Calculated properties

the aqueous cleavage of the Si-O bond of Si(OSiH3)2F-OSiH3 (a cluster model of SiO2) by H2SO4, 3 further explicit waters, etchant at 1 mol/L, its parts already together, associative path by ωB97M-V/SMD//B3LYP-D4 (remark: this method missed its lab check) => electronic energy of the adduct intermediate IM2 with respect to the separated reactants 7.9 kJ/mol